[PET-OMAD-S (machine-learned potential)] orthorhombic ordered Mg0.5Cd0.5O (Pmmn): bulk modulus = 142 GPa
[DFT (PBEsol)] triclinic K4H4Te3S (P1): bulk modulus = 15 GPa
[HSE12+SOC] trigonal Cs2ZrCl6 (P-3m1): bulk modulus = 10 GPa
[DFT (PBEsol)] hexagonal Hf3CN2 (P-62m): bulk modulus = 239 GPa
[DFT (r2SCAN)] In4Sb3As (Pm-3m): bulk modulus = 59 GPa
[MACE-MPA-0 (machine-learned potential)] Cu2NiSn (P4/mmm): bulk modulus = 127 GPa
[DFT (r2SCAN)] Ba3Cu2Cd2As4 (P-3m1): bulk modulus = 54 GPa
[DFT (PBEsol)] trigonal MgZn2Se3 (P3m1): bulk modulus = 59 GPa
[PET-OMat-S (machine-learned potential)] SrCa3Ag6Ga2 (R3m): bulk modulus = 49 GPa
[PET-OMat-S (machine-learned potential)] orthorhombic RuTeSe (Pmn2_1): bulk modulus = 117 GPa
[DFT (r2SCAN)] Na3LiH4Te4 (P1) (remark: doubtful): bulk modulus = 10 GPa
[hybrid DFT (HSE06)] hexagonal Zr6FeIn2 (P-62m): bulk modulus = 105 GPa